DFT results

| formula | system | functional | result |
|---|---|---|---|
| gaseous CH4 | name: methane | ωB97X-D3(BJ) | C–H distance (center to ligand) 1.091 Å; H–C–H valence angle 109 ° |
| gaseous CHCl3 | name: trichloromethane | ωB97X-D3(BJ) | r(C-H) 1.084 Å; C–Cl distance (center to ligand) 1.758 Å; Cl–C–Cl valence angle 111 °; angle between the C–Cl and C–H bonds 108 ° |
| the gas-phase abstraction Al(CH3CH(CH3)O)(CH3)2 + CH3 → Al(CH3C(CH3)O)(CH3)2 + CH4 | - | ωB97X-D3(BJ) | bond length r(C–H) (reactant 1, reacting bond) 1.11 Å; Mayer bond order in reactant 1 of the C–H bond involved in the reaction 0.92; Hirshfeld atomic charge on aluminum in reactant 1 0.61 e; Hirshfeld atomic charge of the carbon at the reaction centre in the first reactant 0.03 e |